Formula & Space group & Theory & ΔHf [eV/atom] \\
\hline
MgInS₂ & Fd3̄m & DFT (r2SCAN) & -1.01 \\
Cs3MgTiBr9 & P6322 & DFT (r2SCAN) & -1.80 \\